Calculated properties

| Formula | Case | Method | Remark | ⁷¹Ga C_Q [MHz] |
|---|---|---|---|---|
| InGaZnO4 with an amorphous structure | Ga atom (bonded to 4 O; 3.71 Å from the defect) at an O vacancy holding one H (charge +1; as H on metal; the missing O was bonded to 1 In, 1 Ga and 1 Zn; nearest metals Zn at 1.9 Å, Ga at 2.0 Å, In at 2.2 Å, Ga at 2.6 Å and Ga at 2.9 Å) | LAK on r²SCAN geometries | such values missed their lab check; a learned potential made the glass | 12.0 |